AsFe3W2 [#194], with the lattice vectors of W2Fe3P
functional: r²SCAN
computed Eg: 0.00 eV

ZnSiO3 [Ibam]
functional: r²SCAN
remark: doubtful: a label or description may not fit the structure that was computed
computed Eg: 4.04 eV

B2Ir [#59]
functional: GGA-PBEsol
E_form: -0.12 eV/atom

ordered Hf0.8Zr0.2Se2, two-dimensional structure, ε_biax = +1.5% in plane
functional: HSE
computed Eg: 1.56 eV

3C-SiC [F-43m]
functional: HSE
remark: doubtful: it includes the strain energy of another functional's geometry
energy relative to the P63mc phase: -0.28 meV/atom

ordered GeSe0.5Te0.5, two-dimensional structure, ε_biax = +1.5% in plane
functional: HSE
ionization energy: 4.82 eV

MoSiZr [#62]
functional: PET-OMat-S (machine-learned potential)
cell volume per atom: 17.0 Å³ per atom

Mo2W2S7Te [P3m1]
functional: r2SCAN+D3(BJ)
E_form: -0.89 eV/atom

CsRbH2Cl4 [I422], at 1 GPa
functional: MACE-MPA-0 (machine-learned potential)
cell volume per atom: 27.5 Å³ per atom

AlNb2 [#139]
functional: GGA-PBEsol
cell volume per atom: 17.0 Å³ per atom

Cl6CsI [#148], -3% (0001) biaxial strain
functional: HSE
lattice parameter a: 9.844 Å
lattice constant c: 9.258 Å
ρ_calc: 3.029 g/cm3
mean nearest-neighbor separation: 2.627 Å
shortest bond length from Cl to its first coordination sphere: 2.467 Å
largest Cl–ligand distance in the first coordination shell: 2.467 Å

Ca3GeO5 [#140]
functional: r²SCAN
me*: 0.44 m_e

SnCl3Br [Pmn21], at 2 GPa
functional: r²SCAN
me*: 0.69 m_e

Ca3W2N6 [I4/mmm], +1% biaxial strain in the (001) plane
functional: SCAN
N(E) within ~0.4 eV of EF: 0.079 states/eV per atom

Co3NiPt [#160]
functional: PBEsol+DMFT
maximum dynamically screened moment of a d shell in the paramagnetic state: 1.031 Bohr magnetons
max. instantaneous d moment: 1.710 Bohr magnetons
ratio of the quasiparticle effective mass to the band mass: 2.455

KP2TlZn2 [#164]
functional: PET-OMat-S (machine-learned potential)
B0: 37 GPa